r2SCAN run on a-InGaZnO4 (cooling rate 3 K/ps), O atom (bonded to 2 In and 2 Ga at 1.91 to 2.42 Å), melt-quench model no. 3, without defects (remark: such values missed their lab check; a learned potential made the glass) finished: quadrupole coupling C_Q of ¹⁷O = -4.02 MHz, field-gradient asymmetry η = 0.56